Simulation summary

At the optB88-vdW level, NbWSSe3 in P3m1, trigonal (remark: doubtful) shows a N(E) within ~0.4 eV of E_F of 0.407 states/eV per atom.